According to PBEsol, Sr<sub>2</sub>La<sub>2</sub>Ag<sub>2</sub>Se<sub>3</sub>S<sub>3</sub> [Cm, No. 8] has an effective mass of electrons of 0.43 m_e.
According to HSE06, Hg<sub>4</sub>STe<sub>3</sub> [P3m1, No. 156] has a ΔE<sub>f</sub> of -0.24 eV atom⁻¹.